DFT results

trigonal BaCu₃GaS₄ [P3₂21] by r²SCAN -> hole mass (in the ab plane) 1.6 m_e, hole mass (along c) 3.0 m_e